DFT results

Q: What does PET-OMAD-S (machine-learned potential) give for stannite-type Cu2ZnGeS4?
A: The E_form is -0.49 eV atom⁻¹.

Task: estimate the SOGGA result for cubic MgHfAu2 [No. 225].
Answer: E_form -0.58 eV atom⁻¹

Task: estimate the DFT-HSE06 result for rhombohedral AuIn2Ga [No. 160].
Answer: E_form -0.08 eV atom⁻¹

Task: estimate the DFT (LDA) result for cubic ScZrIr2 [No. 225].
Answer: E_form -0.92 eV atom⁻¹

Q: What does PET-OMat-S (machine-learned potential) give for cubic MgZrRhCu [No. 216]?
A: The E_form is -0.43 eV atom⁻¹.

Task: estimate the DFT-HSE06 result for rhombohedral Ba2LaBiO6 [No. 148].
Answer: E_form -2.40 eV atom⁻¹

Task: estimate the optB86b-vdW result for tetragonal CdAu2Al [No. 123] (remark: doubtful: it includes the strain energy of another functional's geometry).
Answer: E_form -0.20 eV atom⁻¹

Task: estimate the AM05 result for tetragonal Y2Sc2Ge2N [No. 139] (remark: doubtful: it includes the strain energy of another functional's geometry).
Answer: E_form -1.23 eV atom⁻¹

Q: What does DFT-HSE06 give for LaScO3 [Imma]?
A: The E_form is -3.67 eV atom⁻¹.

Q: What does PBEsol+D3(BJ) give for monoclinic Rb3NaAuICl2 [No. 6]?
A: The E_form is -1.43 eV atom⁻¹.

Task: estimate the AM05 result for tetragonal RhAg2Zn4 [No. 139] (remark: doubtful: it includes the strain energy of another functional's geometry).
Answer: E_form -0.08 eV atom⁻¹

Task: estimate the PET-OMat-S (machine-learned potential) result for Au5InP [P4/mmm].
Answer: E_form 0.02 eV atom⁻¹

Q: What does DFT-HSE06 give for LaSc2NO2 [P-3m1]?
A: The E_form is -2.71 eV atom⁻¹.

Task: estimate the DFT-r2SCAN result for rhombohedral TaV2C2 [No. 166].
Answer: E_form -0.64 eV atom⁻¹

Q: What does DFT-r2SCAN give for hexagonal HfPtGa [No. 187]?
A: The E_form is -0.92 eV atom⁻¹.

Q: What does TPSS give for trigonal Mg6Te5S [No. 157] (remark: doubtful: it includes the strain energy of another functional's geometry)?
A: The E_form is -1.01 eV atom⁻¹.

Q: What does DFT-HSE06 give for trigonal AgIn2SnBi [No. 156]?
A: The E_form is 0.09 eV atom⁻¹.

Q: What does DFT-HSE06 give for orthorhombic Ag4Hg [No. 71]?
A: The E_form is -0.01 eV atom⁻¹.

Task: estimate the DFT-PBEsol result for rhombohedral ScCu3AuSn [No. 160].
Answer: E_form -0.28 eV atom⁻¹

Task: estimate the PET-OMAD-S (machine-learned potential) result for trigonal InGaTe [No. 156].
Answer: E_form -0.16 eV atom⁻¹

Task: estimate the DFT-PBEsol result for rhombohedral NaAgBr6 [No. 148].
Answer: E_form -0.42 eV atom⁻¹

Task: estimate the DFT-r2SCAN result for rhombohedral InGa2Te2 [No. 160].
Answer: E_form -0.22 eV atom⁻¹

Q: What does WC give for tetragonal HfTa3P2 [No. 107] (remark: doubtful: it includes the strain energy of another functional's geometry)?
A: The E_form is -0.72 eV atom⁻¹.

Q: What does TM give for Mo3Ni [Pm-3n]?
A: The E_form is 0.06 eV atom⁻¹.